Computed values

compound	system	method	ground-state Bader charge of Lu [e]
monoclinic HfO2	Lu on the Hf site complexed with Si on the Hf site, charge -1, atom: Lu with 7 O at 2.12 to 2.32 Å, part of the defect	DFT-r2SCAN	2.21